Calculated properties

| compound | symmetry | case | method | E_vac − EF [eV] | experiment |
|---|---|---|---|---|---|
| ZnAl7As8 | F-43m | (110) surface | r2SCAN | 5.2 | - |
| (110) half-Heusler MgPtSb surface | F-43m | - | r2SCAN | 4.4 | - |
| Pt2Cu3Bi2Sb4 | P-3m1 | (0001) surface | r2SCAN+D4 | 4.0 | - |
| (010) Ba3Cu4Si2 surface | Cmmm | - | r2SCAN | 2.7 | - |
| dhcp La | P63/mmc | (20-23) surface | r2SCAN | 2.9 | La (α, hexagonal, P63/mmc): work function = 3.5 eV |
| Y6Hf12Ga4N9 | C2/m | (10-1) surface | r2SCAN | 3.2 | - |
| (111) Cs3Ge13Si4 surface | Fd-3m | - | r2SCAN | 3.8 | - |
| (110) LaCo2P4 surface | I4/mmm | non-spin-polarized | PBEsol | 3.4 | - |
| (001) LiCaB9 surface | C2/m | - | r2SCAN | 4.4 | - |
| D023 MnPd3 | I4/mmm | (116) surface | r2SCAN | 4.7 | - |
| (10-10) Rb2Na surface | P63/mmc | - | r2SCAN+rVV10 | 2.2 | - |
| (001) CuSc2SbTe2 surface | P2/m | - | r2SCAN+rVV10 | 5.1 | - |
| Zr2IrPd2Cd2 | I4/mmm | (001) surface | r2SCAN | 3.5 | - |
| NaThPd6 | P4/mmm | (101) surface | r2SCAN | 3.7 | - |
| (100) Hf2CN surface | I41/amd | - | r2SCAN | 2.6 | - |
| Ca3Ge2S2 | R-3m | (10-17) surface | r2SCAN | 3.3 | - |
| RbW2O6 | Cmmm | (010) surface | r2SCAN | 0.9 | - |
| (100) Cu2Te3 surface | Pmma | - | r2SCAN | 4.7 | - |
| (011) Tm2Ru3Ge5 surface | Ibam | - | r2SCAN | 4.3 | - |
| (10-12) Sc2HfCO2 surface | P63/mmc | - | r2SCAN | 3.0 | - |
| (310) Sc2MgCu2 surface | P4/mbm | - | r2SCAN | 3.8 | - |
| (110) Pd2Pt3Al2 surface | Ibam | - | r2SCAN | 4.8 | - |
| CsTi2TaS6 | P-6c2 | (11-24) surface | r2SCAN | 4.2 | - |
| Mn3GeAs2 | P63/mmc | (10-10) surface | r2SCAN | 4.9 | - |
| (215) Ta2Nb3Re5 surface | P4/mmm | - | r2SCAN | 4.0 | - |
| (100) Y3Zr2Sn2Sb surface | Cmcm | - | r2SCAN | 3.0 | - |
| (111) YRh2B2 surface | Fddd | - | r2SCAN | 3.4 | - |
| (001) Hf26N35 surface | C2/m | - | r2SCAN | 5.9 | - |
| TiPt5Si | P4/mmm | (111) surface | r2SCAN | 5.1 | - |
| (22-1) La2SnO surface | C2/c | - | r2SCAN | 2.8 | - |
| (100) LiLaPd6B surface | P4/nmm | - | r2SCAN | 3.8 | - |
| (10-11) RuPtSn2 surface | P-3m1 | - | r2SCAN | 4.3 | - |